Ag$_{2}$InNiF$_{8}$ (space group P2/m), neutral indium-on-silver antisite defect (InAg), pure-element reservoirs, 24-atom supercell; r2SCAN+rVV10 (remark: doubtful: it includes the strain energy of another functional's geometry); ΔE$_{f}$ -4.62 eV
ordered Ge$_{0.6}$Si$_{0.4}$ (space group I4$_{1}$/amd), neutral germanium-site vacancy (VGe) (next to 4 Ge), silicon-rich, 30 atoms/cell; PET-OMAD-S (machine-learned potential); ΔE$_{f}$ 2.50 eV
CsNaSe (space group P4/nmm), neutral sodium-site vacancy (VNa), pure-element reservoirs, 24-atom supercell; SevenNet-l3i5+D3(BJ) (machine-learned potential); ΔE$_{f}$ 2.15 eV
HfPd$_{5}$Cu$_{2}$ (space group C2/m), neutral hafnium-site vacancy (VHf), pure-element reservoirs, 32-atom supercell; r2SCAN+SOC (remark: doubtful: it includes the strain energy of another functional's geometry); ΔE$_{f}$ 4.91 eV
TaWCr2 (space group P4/mmm), neutral Cr vacancy, 32-atom cell, from the pure elements; SevenNet-l3i5 (machine-learned potential); ΔE$_{f}$ 1.52 eV
ZrCrAlC (space group P$\bar{6}$m2), neutral aluminum-site vacancy (VAl) (18-fold site), pure-element reservoirs, 32-atom supercell; AM05 (remark: doubtful: it includes the strain energy of another functional's geometry); ΔE$_{f}$ 2.55 eV
BaLaTi$_{2}$O$_{5}$ (space group P4/mmm), neutral titanium-on-lanthanum antisite defect (TiLa), pure-element reservoirs, 36-atom supercell; PBEsol; ΔE$_{f}$ 3.33 eV
Ti$_{6}$Cu$_{5}$Al (space group P4mm), neutral aluminum-on-titanium antisite defect (AlTi) (site 5 of 6), pure-element reservoirs, 48-atom supercell; r2SCAN; ΔE$_{f}$ -0.08 eV
Mg$_{3}$La$_{4}$Ag (space group P4/mmm), neutral lanthanum-on-magnesium antisite defect (LaMg) (14-fold site), pure-element reservoirs, 32-atom supercell; r2SCAN (remark: doubtful); ΔE$_{f}$ 0.57 eV
Hf$_{3}$Rh$_{2}$NiInAl$_{2}$ (space group Cm), neutral rhodium-site vacancy (VRh), pure-element reservoirs, 27-atom supercell; OFR2 (remark: doubtful: it includes the strain energy of another functional's geometry); ΔE$_{f}$ 3.14 eV
CdZn$_{6}$Se$_{7}$ (space group R3m), neutral zinc-site vacancy (VZn) (site 5 of 6), pure-element reservoirs, 42-atom supercell; PBEsol; ΔE$_{f}$ 3.27 eV
Pb$_{6}$S$_{4}$SeTe (space group Cm), neutral tellurium-on-sulfur antisite defect (TeS) (site 2 of 4), pure-element reservoirs, 36-atom supercell; HSE06 (remark: doubtful: it includes the strain energy of another functional's geometry); ΔE$_{f}$ 0.45 eV